At the r2SCAN-L level, substitutional Pt on the Ta site (Pt$_{\mathrm{Ta}}$) (13-fold site) in Ta$_2$Se [P4/nmm] (1 in every 16 substituted) shows an electronic density of states near the Fermi level (within about 0.4 eV) of 0.498 states/eV per atom.